Crystal	Space group	System	Method	Remark	Result
Si-Si bond cleavage in Si(SiH₃)₂(OH)-SiH₃ (a cluster model of silicon) by HF in aqueous solution	-	2 additional explicit water molecules, 1 M etchant, associative mechanism	B3LYP-D4/C-PCM	this method missed its lab check	Gibbs free energy increase at 25 °C between the two points that define the ωB97M-V barrier 124.1 kJ/mol
Ge–Ge bond scission by HF₂⁻ in water for the germanium model cluster GeH(OH)₂–GeH₃	-	3 additional explicit water molecules, 1 M etchant, associative mechanism	ωB97M-V/SMD//B3LYP-D4	this method missed its lab check; ωB97M-V's barriers for Ge and SiGe are far above those from measured etch rates	Gibbs free energy of activation ΔG‡ at 25 °C for the greatest climb from the reactants or any previously reached minimum 120.5 kJ/mol; per-bond log10 TST rate (rate in s⁻¹) for 1 M etchant at T = 25 °C -8.3; dilute-limit log k at 25 °C (k = second-order Eyring rate constant per bond in M⁻¹ s⁻¹) -8.3
wurtzite ZnO doped with 50% Mg on the cation sites	-	(0001) film, 0% biaxial strain, Zn₂₄Mg₂₄O₄₈ SQS cell, homogeneous polarization switching via the h-BN-like structure	r²SCAN	-	c-axis spontaneous polarization, half the polarization change on switching 80.5 μC cm⁻²
unmodified gold (111)	-	ordered monolayer of the phosphonic acid C12H27O3P (R-PO(OH)2 → RPO3* + H2, R = dodecyl), packing density 3.43 molecules/nm², 1 per supercell	rev-vdW-DF2	without the herringbone reconstruction	number of gauche torsions along the tails, Ng 0 per cell; mean molecule–substrate bond count 3 per molecule; average distance from the adsorbate's O to the surface Au atoms it is bonded to 2.17 Å
freestanding Hf₀.₅Zr₀.₅O₂ membrane with (1̄01) faces and 8 cation layers, derived from the monoclinic P21/c polymorph	-	alternating Hf/Zr layers, coverage of 3 H₂O per 35 Å² surface cell on each side	PBEsol on r2SCAN+rVV10 geometries	not checked against measurements	ΔE vs. bulk m-phase (P21/c) and free H₂O at 0 K -100.9 meV per cation
Cr(CO)₆ on Si(100)-(2×1) where every dimer carries one OH on one atom and one H on the other, the OH always on the same side of the row	-	intact molecule, surface coverage 0.85 nm^-2	rev-vdW-DF2//r2SCAN+rVV10	not checked against measurements; the clean slab may have lower forms	electronic adsorption energy ΔE_ads, exothermic negative -0.44 eV
bixbyite dysprosium oxide	-	interstitial Li	DD-RSH-CAM	a lower state may be missing; the carriers may be the host's own; this method missed its lab check on levels	emission FWHM at 300 K for hole capture in charge state 0 0.67 eV
gas-phase electron-impact dissociative ionization e + HfCl₂(OH)₂ → HfCl₂(OH)⁺ + OH + 2e	-	-	B2GP-PLYP-D3(BJ)//ωB97X-D3(BJ)	not checked against measurements	thermochemical reaction threshold ΔE(0 K) 13.10 eV
t-zirconia	-	interstitial Ti	DD-RSH-CAM	this charge state isn't settled	dNN(Ti–O) at q = +4 1.89 Å; dNN(Ti–O) at q = +2 2.08 Å; dNN(Ti–O) at q = +1 2.14 Å; dNN(Ti–O) at q = 0 2.14 Å
methylated amorphous SiO2 (a model of SiOCH), with 2.8 Si-CH3 and 1.4 OH per nm²	-	bis(ethylcyclopentadienyl)ruthenium adsorbed on a full inhibitor layer of bis(dimethylamino)dimethylsilane (bound by SiMe2(NMe2)2 + H* → SiC4H12N* + C2H7N; 0.7 per nm²), 1.45 nm² cell, gas at 10 Pa	transition-state theory on HSE06-D3(BJ)//r2SCAN+rVV10	not checked against measurements; one patch of a glass that a learned potential made; the slab may have a lower form; with estimated vibrations	lg θeq for molecular adsorption at 250 °C, with no reactions considered -6.8
free lutetium atom	-	lowest-energy spin-unrestricted solution found	scalar-relativistic r2SCAN	-	net number of unpaired spins 1; highest occupied orbital energy -2.62 eV
SiHCl₃ + Al(C₂H₅)₃ → SiCl₃CH₂CH₃ + AlH(C₂H₅)₂ (gas-phase ligand exchange)	-	-	ωB97X-D3(BJ)	-	d(Si-H) for the reacting bond of reactant 1 1.47 Å; Si–H Mayer bond order in the first reactant (reacting bond) 0.94; net charge on the Si atom in reactant 1 by Hirshfeld partitioning 0.35 e; Al–C interatomic distance for the bond undergoing reaction in the second reactant 1.96 Å; Mayer bond order of the reacting Al-C bond in the second reactant 1.03; net atomic charge of Al in the second reactant from Hirshfeld analysis 0.57 e
an O vacancy holding two H in amorphous InGaZnO4 (cooled at 270 K/ps)	-	mean over sites	DD-PBE0 + transition-state theory with r2SCAN prefactors	a learned potential made the glass; not checked against measurements	log10 hop frequency per second over the lowest barrier taking two H bonded to metals to one H bonded to a metal plus a hydroxyl, charge 0, 100 °C -3.9; log10 hop frequency per second over the lowest barrier taking two H bonded to metals to one H bonded to a metal plus a hydroxyl, charge 0, 250 °C 1.0; log10 hop frequency per second over the lowest barrier taking two H bonded to metals to one H bonded to a metal plus a hydroxyl, charge 0, 400 °C 3.8
polar o-ZrO₂ with 6.25% of the cations replaced by Ga and 1.56% of the O sites left vacant as compensation	-	0 GPa, Zr₃₀Ga₂O₆₃ quasirandom supercell, single configuration	HSE06 on r2SCAN+rVV10 geometries	not checked against measurements	calculated E_gap (counting any defect levels) 5.14 eV
silicon nitride	P6₃/m, no. 176	β-Si₃N₄ structure, uniaxial tensile stress along [21̄1̄0]	r²SCAN	-	volumetric strain at a tensile strain of 15% 7.3 %; volumetric strain at a tensile strain of 17.5% 8.6 %; volumetric strain at a tensile strain of 20% 9.9 %; volumetric strain at a tensile strain of 21.6% 10.8 %; volumetric strain at a tensile strain of 22.5% 11.2 %; volumetric strain at a tensile strain of 23.1% 12.7 %
a (110) superlattice of rock-salt MgO and BeO	-	2 and 1 cation planes in turn, stress-free, space group P21/m, pseudocubic axes a ≤ b, single domain at 0 K and fixed strain	PBEsol	not checked against measurements; r2SCAN+rVV10 misses the rise in permittivity seen in real (Be,Mg)O films	mean static relative permittivity 9.41; ε⊥(ω = 0) normal to the layers 7.83; εs along a 8.52; static dielectric tensor component εbb 8.52; static k value in the c direction 11.2
release of N,N'-dimethylacetamidinate from adsorbed Al(Me-amd)I2 as Me-amd*, leaving AlI₂*, on Al/Ni-terminated NiAl(110)	-	Me-amd: N,N'-dimethylacetamidinate	optB88-vdW//rev-vdW-DF2	this method puts whole depositions too far uphill	ΔE_rxn (species adsorbed separately) 0.34 eV
β-Ga₂O₃(010) prehydroxylated to 5.8 terminal and 5.8 bridging OH per nm² and then covered with 5.8 adsorbed HCl per nm²	-	reaction HCl(g) → HCl(surface, split or whole), 1.37 nm^2 surface supercell	rev-vdW-DF2//r2SCAN+rVV10	not checked against measurements; a rebuilt layer, which a real surface needn't reach	coverage-averaged reaction energy, 0 → this coverage -1.10 eV; mean energy change of the reaction on going from 4.4 nm⁻² to this coverage -1.15 eV
monoclinic HfO2	P21/c	interstitial O, charge +2, C1 symmetry, atom: the defect's O, with 2 O and 2 Hf as neighbours	HSE06 at r2SCAN's lattice	-	highest single-atom vibrational wavenumber with all other atoms frozen 717 1/cm
PtSi	Pnma	Si on Pt's site	RPBE + defect scattering theory	not checked against measurements; the crystal distorts easily, so it may depend on the cell	direction-averaged residual resistivity per atomic percent in the dilute limit 51.0 μΩ cm per at.%
bare bixbyite In2O3(111)	-	Cl atom (bonded to 2 In of the surface) of the adsorbed product of the step HfCl4 → HfCl3* + Cl*, coverage 0.56 per nm²	r2SCAN ΔSCF on r2SCAN+rVV10 geometries	not checked against measurements; the product may have lower forms	Cl 2p3/2 XPS chemical shift referenced to the Cl atom bonded to Hf in the free HfCl₄ molecule -2.59 eV; initial-state contribution to the Cl 2p3/2 core-level shift relative to Cl bonded to Hf in gas-phase HfCl₄ -0.99 eV; screening contribution to the Cl 2p3/2 binding energy shift with respect to Cl bound to Hf in gaseous HfCl₄ -1.60 eV
clean α-Al₂O₃(0001) surface	-	ordered monolayer of the phosphonic acid C11H25O3P (R-PO(OH)2 → RPO3H* + H*, R = undecyl, H* on a surface anion), packing density 3.41 molecules/nm², 2 per supercell	rev-vdW-DF2	not checked against measurements; protons moved, so the layer isn't quite the equation's product; includes a rearrangement of the surface	reaction energy per molecule relative to the uncoated surface and gas-phase molecules (negative = favorable) -4.34 eV; ΔE_rxn per unit area (vs uncoated surface + gas, negative if exothermic) -14.8 eV/nm²
gaseous Sb(OEt)2	-	name: diethoxoantimony	ωB97M-V//ωB97X-D3(BJ)	-	Sb 5p character of the excess-electron orbital in the relaxed anion 92 %; r_rms of the extra electron's orbital in the relaxed anion 2.0 Å
amorphous In-Ga-Zn oxide (In:Ga:Zn = 2:1:3)	-	Zn atom (bonded to 5 O; to 4 O without the defect; 3.22 Å from the defect) at an O vacancy holding one H (charge +1; as H on metal; the missing O was bonded to 2 In and 2 Zn; nearest metals In at 1.9 Å, Zn at 1.9 Å, In at 2.4 Å, Zn at 2.4 Å and Zn at 3.7 Å)	r²SCAN	such values missed their lab check; a learned potential made the glass	⁶⁷Zn quadrupolar coupling constant C_Q -17.6 MHz; EFG asymmetry parameter η 0.22
a-Ga-Zn-O (cation ratio Ga:Zn = 2:1)	-	O atom (bonded to 4 Ga; 3.46 Å from the defect) at an O vacancy holding two H (charge +2; as one H on metal and a hydroxyl; the missing O was bonded to 3 Ga; nearest metals Ga at 1.6 Å, Ga at 2.0 Å, Ga at 2.3 Å, Zn at 3.1 Å and Ga at 3.2 Å)	r²SCAN	such values missed their lab check; a learned potential made the glass	C_Q(¹⁷O) 2.75 MHz; EFG asymmetry parameter η 0.46
tetragonal BaTiO3	P4mm	As on O's site, on the 1b site with 2 Ti neighbours at a mean 2.05 Å	r2SCAN with HSE06 band edges	the perfect host is probably unstable at 0 K; the host's gap is unsure; this method missed its lab check	(3+/+) transition level above the valence band 2.33 eV; (3+/+) transition level below the conduction band 0.98 eV
gas-phase dissociative ionization e⁻ + ZnCl(OPh) → Zn(OPh)⁺ + Cl + 2 e⁻	-	-	B2GP-PLYP-D3(BJ)//ωB97X-D3(BJ)	not checked against measurements; a ground state's spin is unsure	thermochemical reaction threshold ΔE(0 K) 11.98 eV
AlN in the NaCl (B1) structure containing 8.33% lanthanum on the metal sites	-	0 GPa, Al₄₄La₄N₄₈ quasirandom supercell, single configuration	LDA	the same calculation in r2SCAN+rVV10 missed its lab check	E − Ewz 329.8 meV per formula unit
MoCp2 adsorbed on Mo(111)	-	-	rev-vdW-DF2	-	net charge of the adsorbed species by Bader analysis -1.19 e; change in work function due to adsorption of one adsorbate per 1.55 nm² -0.56 eV; top harmonic vibrational frequency of the adsorbed species 3135 1/cm
bare W(110) slab	-	reaction MoOF4 → MoF4* + O* at a full inhibitor layer of bis(dimethylamino)dimethylsilane (bound by SiMe2(NMe2)2 → SiC4H12N* + C2H6N*; 1.3 per nm²), less one molecule per cell,, 10 Pa gas pressure, 1.48 nm² cell	transition-state theory on optB88-vdW//r2SCAN+rVV10	not checked against measurements; with estimated vibrations	log10(r_net / s⁻¹) per site at 250 °C, competing reactions neglected 4.2; log10(r_net / s⁻¹) per site at 400 °C, competing reactions neglected 4.2; log10(r_net / s⁻¹) per site at 550 °C, competing reactions neglected 4.1
SiH3Cl adsorbed on Si-terminated ZrSi2(021) (axes c < a < b)	-	-	detailed balance with unit sticking on r2SCAN+rVV10//rev-vdW-DF2	the same calculation in rev-vdW-DF2 missed its lab check on binding energies	log10(kd/s⁻¹) for desorption at 200 °C 11.0; log10(kd/s⁻¹) for desorption at 300 °C 11.8; log10(kd/s⁻¹) for desorption at 400 °C 12.3
AlN(10-10), with one NH2 on each top Al and one H on each top N	-	band of the bend of NH bonded to three Al (the higher in wavenumber of 2 such; one mode per cell) at the reacting site after the step N-H* + MoO2Cl2 → N-MoO2Cl* + HCl, 0.9 nm² cell	rev-vdW-DF2	the product may have lower forms	ν̃_harm 1014 1/cm